Computed values

With LDA, we obtain for β-Zr₂N₂S (under +1.5% shear between [11̄00] and [112̄0]) a lowest q = 0 optical phonon frequency ν_opt (minus sign if imaginary) of 75.01 cm^-1, a ⟨ε_∞⟩ of 9.818 and a polarization-averaged long-wavelength refractive index of 3.133.
Calculations on K3TaO8 (I-42m) (-0.8% biaxial strain in the (001) plane) with r2SCAN (remark: doubtful) yield a directional harmonic mean hole mass ⟨1/m_h*⟩⁻¹ of 3.798 m0.